First-principles data

- Bi$_{2}$Co$_{2}$ScTa (010) (Pmn2$_{1}$), film thickness 8.6 Å: HSE03+SOC computed E$_{g}$ 0.37 eV